DFT results

Within r2SCAN+rVV10//rev-vdW-DF2, the reaction MoBr4(g) + 6 Si2Cl6(g) → MoSi2(s) + 4 SiBrCl3(g) + 6 SiCl4(g) (remark: this method missed its lab check, putting depositions too far uphill) is found to have a reaction energy without zero-point or thermal corrections of -4.11 eV, a Gibbs free energy of reaction at 200 °C and 1 bar partial pressure of each gas of -5.70 eV, a Gibbs free energy of reaction at 300 °C and 1 bar partial pressure of each gas of -5.99 eV and a Gibbs free energy of reaction at 400 °C and 1 bar partial pressure of each gas of -6.26 eV.
Within r2SCAN+rVV10//rev-vdW-DF2, the reaction Ru(chd)(CO)3(g) + 1/2 O2(g) → Ru(s) + C6H6(g) + 3 CO(g) + H2O(g) (chd: 1,3-cyclohexadiene) (remark: this method missed its lab check, putting depositions too far uphill) is found to have a reaction energy without zero-point or thermal corrections of 0.41 eV, a Gibbs free energy of reaction at 200 °C and 1 bar partial pressure of each gas of -2.20 eV, a Gibbs free energy of reaction at 300 °C and 1 bar partial pressure of each gas of -2.70 eV and a Gibbs free energy of reaction at 400 °C and 1 bar partial pressure of each gas of -3.19 eV.